PET-OMat-S (machine-learned potential) predicts that rhombohedral In5PAs4 in R3m (remark: without LO-TO splitting) has a highest phonon wavenumber at q = 0 (without LO–TO splitting) of 294 cm⁻¹.
PET-OMat-S (machine-learned potential) predicts that HfTiSbP in P63mc (remark: without LO-TO splitting) has a highest phonon wavenumber at q = 0 (without LO–TO splitting) of 380 cm⁻¹.